Calculations on Ba$_{7}$Sr$_{8}$NiO$_{16}$(20-1) surface [C2/m] with r2SCAN (remark: perhaps lowered by a distortion) yield a surface energy per unit area of 0.6 J/m^2.

Calculations on SrWN$_{3}$ [C2/c] with G₀W₀@r2SCAN (with r2SCAN's spin-orbit coupling added) yield a calculated G0W0+SOC direct band gap of 2.56 eV and a calculated difference between the direct and fundamental band gaps (G0W0+SOC) of 0.16 eV.

Calculations on Cu$_{4}$Hg$_{8}$Ga$_{3}$RhS$_{16}$ [I-4] (compare: elements) with PBEsol yield a GGA-PBEsol atomic volume of 21.41 Å³/atom, a PBEsol formation energy of -0.329 eV per atom and a maximum atomic moment m$_{max}$ at the PBEsol level of 0.00 μ_B.

With r2SCAN, we obtain for InSbO$_{4}$ [P2/c] (no spin) a formation energy of -1.7 eV per atom.

Calculations on YZr$_{2}$N$_{3}$ [I4/mmm] with r2SCAN yield a formation energy of -1.9 eV per atom.

With band alignment in G0W0 (on r2SCAN's bands), we obtain for Ca$_{2}$Ta$_{2}$O$_{7}$(211) surface [Fd-3m] (remark: a learned potential puts a cut that couldn't be used 0.17 J/m² lower) an E$_{vac}$ − E$_{VBM}$ at the G0W0 level of 6.46 eV and a depth of the G0W0 conduction band minimum below the vacuum level at the most stable surface of 1.84 eV.

With r2SCAN, we obtain for SrIn$_{2}$O$_{4}$ [Pnma] a G-modulus of 72 GPa and an E of 185 GPa.

With r2SCAN, we obtain for CaMg$_{7}$Ga$_{16}$Si$_{8}$As$_{32}$(110) surface [I-42m] a surface energy per unit area of 0.7 J/m^2.

Calculations on Li$_{4}$Pd$_{3}$Ga [Immm] with r2SCAN yield a G-modulus of 28 GPa and an E of 73 GPa.

Calculations on a dilute Zr dopant in Ni$_{2}$Si$_{3}$ [P6$_{3}$/mmc] with r2SCAN yield an E$_{sol}$(Zr) of -0.38 eV, a Zr solution enthalpy at saturation of 1.93 eV, a ΔV per Zr atom of 10.3 Å^3 and a solute–vacancy binding energy of zirconium of 0.41 eV.

Calculations on Tb$_{5}$GeTe$_{5}$ [C2/m] with r2SCAN yield a volume per atom of 31 Å³/atom.

Calculations on ZrIrZn [Cmcm] with PBEsol yield a volume per atom of 17 Å³/atom.

With r2SCAN, we obtain for Ba$_{4}$In$_{2}$Te$_{2}$Se$_{5}$ [P4/mbm] a mass density of 5.50 g/cm^3, an energy above the lowest-energy combination of other phases of 0 meV atom⁻¹ and an energy of cohesion of 4.03 eV per atom.

Calculations on Ac$_{2}$SnTe(105) surface [I4$_{1}$/amd] with r2SCAN+rVV10 yield an electron work function of 3.3 eV.

With HSE06, we obtain for a neutral sulfur vacancy in CuHg$_{2}$AlS$_{4}$ [I-4] a change in total supercell magnetisation on introducing a vacancy of 0.00 μ_B.

Calculations on Al$_{10}$Ge$_{2}$O$_{19}$(021) surface [Cmc2$_{1}$] with r2SCAN yield a surface energy per unit area of 1.2 J/m^2.